According to one-shot HSE06 on r²SCAN+rVV10 orbitals and geometries, a free-standing (111) film of 2 cation layers cut from polar orthorhombic (Pca21) HfO2 (polar axis c, with 4 H2O taken up on each face and 1 × (H⁺ taken off on the positive face and H⁺ added on the negative face) per 45 Å² cell) (remark: not checked against measurements) has a surface energy (mean of both faces, relative to the crystal and free H2O at 0 K) of -0.2 J/m², an energy relative to the bulk monoclinic (P21/c) phase and free H2O at 0 K of -52.5 meV per cation, an energy of the crystal that it was cut from relative to the bulk monoclinic (P21/c) phase of 71.9 meV per cation and an energy change from the bare film (per cell, taking up H2O, negative if favorable) of -7.887 eV.

According to r²SCAN on r²SCAN+rVV10 geometries, an m-Hf0.5Zr0.5O2 (-111) slab in vacuum (P21/c, 5 cation layers) (Hf/Zr alternating plane by plane, after adsorption of 4 H2O per side per 44 Å² cell) (remark: the same calculation in r2SCAN+rVV10 missed its lab check) has a surface energy (mean of both faces, relative to the crystal and free H2O at 0 K) of -0.4 J/m² and an energy change from the bare film (per H2O taken up, negative if favorable) of -1.112 eV.

At the r²SCAN+rVV10 level, an unsupported 5-cation-layer ZrO2 (111) slab cleaved from the centrosymmetric orthorhombic Pbcn phase (2 adsorbed H2O per face per 48 Å² surface unit cell, indices based on a 5.0 × 5.6 × 5.2 Å unit cell) (remark: this method missed its lab check; the Pbcn crystal isn't quite a minimum; it may have no barrier to the lower form; only metastable) shows a surface energy (mean of both faces, relative to the crystal and free H2O at 0 K) of 0.4 J/m² and an energy change from the bare film (per H2O taken up, negative if favorable) of -1.778 eV.

At the HSE06 on r²SCAN+rVV10 geometries level, a freestanding (001)-oriented film of θ-phase Al2O3 (C2/m, 7 cation layers thick) (Miller indices referred to a 11.8 × 2.9 × 5.6 Å cell, clean surface) (remark: not checked against measurements) shows a surface energy (mean of both faces) of 1.8 J/m², an energy relative to the bulk α (corundum, R-3c) phase of 311.6 meV per cation, an energy of the crystal that it was cut from relative to the bulk α (corundum, R-3c) phase of 44.9 meV per cation and a magnitude of the difference between its faces' vacuum levels of 1.81 eV.

At the r²SCAN+rVV10 level, the 6-cation-layer brookite TiO2(001) slab in vacuum (2 adsorbed HCl per face per 50 Å² surface unit cell, indices based on a 9.2 × 5.4 × 5.1 Å unit cell) (remark: not checked against measurements) shows a surface energy (mean of both faces, relative to the crystal and free HCl at 0 K) of 0.5 J/m² and an energy change from the bare film (per HCl taken up, negative if favorable) of -1.462 eV.

At the PBEsol on r²SCAN+rVV10 geometries level, an unsupported (10-10) nanosheet of 6 cation layers taken from the wurtzite polymorph of ZnO (P6_3mc) ((2×1) cell, 3 HF(ads)/34 Å² on each side) (remark: not checked against measurements) shows a surface energy (mean of both faces, relative to the crystal and free HF at 0 K) of -0.7 J/m², an energy relative to the bulk wurtzite (P63mc) phase and free HF at 0 K of -122.1 meV per cation and an energy change from the bare film (per HF taken up, negative if favorable) of -1.187 eV.

According to one-shot HSE06 on r²SCAN+rVV10 orbitals and geometries, a free-standing (10-10) film of 6 cation layers cut from α (corundum, R-3c) Ga2O3 (indexed on a 5.0 × 5.0 × 13.4 Å cell, bare) (remark: not checked against measurements) has a surface energy (mean of both faces) of 1.5 J/m², an energy relative to the bulk β (C2/m) phase of 610.4 meV per cation and an energy of the crystal that it was cut from relative to the bulk β (C2/m) phase of 72.4 meV per cation.